Crystal & Symmetry & Case & Method & Remark & Total spin moment per cell [Bohr magnetons] & Maximum local spin moment [Bohr magnetons] \\
\hline
In$_{5}$AlP$_{4}$As$_{2}$ & P3m1, No. 156 & $\mathrm{Sn_{As}}$ center (next to 4 In), 1/8 substitution & HSE06+D3(BJ) & doubtful & 0.000 & 0.000 \\
CrVO3 & R32 & Pt substituting for Cr, 1 in 8 & PBE & - & 2.047 & 2.220 \\